Simulation summary

a single Ti adatom on Rh(111) under 1.5% of biaxial tension by r²SCAN+rVV10 (remark: not checked against measurements; the slab's magnetism may be an artefact) → minimum activation energy for surface diffusion by hopping 0.319 eV
a single Zn adatom on bare wurtzite ZnO(10-10) by rev-vdW-DF2 (remark: the same calculation in r2SCAN+rVV10 missed its lab check on barriers) → minimum activation energy for surface diffusion by hopping 0.287 eV, hopping barrier in the direction with the second-lowest diffusion barrier 0.447 eV
a single Al adatom on Co(0001) under 3% of biaxial tension by RPBE (remark: not checked against measurements) → minimum activation energy for surface diffusion by hopping 0.034 eV
one chlorine atom adsorbed on a 1T-phase PtSe<sub>2</sub> monolayer by rev-vdW-DF2 (remark: the same calculation in r2SCAN+rVV10 missed its lab check on barriers) → minimum activation energy for surface diffusion by hopping 0.175 eV
single platinum adatom on a bare TaC(100) surface by r²SCAN+rVV10 (remark: this method missed its lab check on barriers) → minimum activation energy for surface diffusion by hopping 0.374 eV
adsorbed Mn monomer on compressively strained Ag(111) (1.5%, biaxial) by r²SCAN+rVV10 (remark: not checked against measurements) → minimum activation energy for surface diffusion by hopping 0.044 eV
a single Pb adatom on monolayer h-BN by r²SCAN+rVV10 (remark: this method missed its lab check on barriers) → minimum activation energy for surface diffusion by hopping 0.159 eV
single adatom of Cu on Al(111) with one quarter of its top-layer sites taken by Mg by r²SCAN+rVV10 (remark: not checked against measurements; the added element's arrangement is assumed) → minimum activation energy for surface diffusion by hopping 0.679 eV, energy barrier for the exchange mechanism with a surface atom 0.333 eV
indium adatom on gold (100) by GGA-PBEsol (remark: the same calculation in r2SCAN+rVV10 missed its lab check on barriers) → minimum activation energy for surface diffusion by hopping 0.461 eV, energy barrier for the exchange mechanism with a surface atom 0.345 eV
single Ni adatom on 3% biaxially tensile-strained Mo(110) by GGA-PBEsol (remark: not checked against measurements) → minimum activation energy for surface diffusion by hopping 0.438 eV
silicon adatom on iridium (110) by GGA-PBEsol (remark: the same calculation in r2SCAN+rVV10 missed its lab check on barriers) → minimum activation energy for surface diffusion by hopping 0.346 eV, energy barrier for the exchange mechanism with a surface atom 1.135 eV
single osmium adatom on a bare MgO(100) surface by rev-vdW-DF2 (remark: the same calculation in r2SCAN+rVV10 missed its lab check on barriers; functionals disagree on its spin) → minimum activation energy for surface diffusion by hopping 0.524 eV